First-principles data

[AM05] NiMn [R-3m] (remark: doubtful: it includes the strain energy of another functional's geometry): energy of formation = 0.09 eV/atom
[MACE-MPA-0 (machine-learned potential)] W2GeSi3 [Amm2], +1% uniaxial strain along [100]: volume = 14.0 Å³/atom
[MACE-MPA-0 (machine-learned potential)] MoNbCo4 [F-43m] (remark: without LO-TO splitting): top optical phonon = 292 cm-1
[HSE06@PBE] paraelectric lithium niobate, at 2.5 GPa: computed smallest direct gap = 4.643 eV; vs experiment: LiNbO3 (R3c) at ambient pressure: smallest direct gap = 4.0 eV (single crystal, 298 K, direct transition)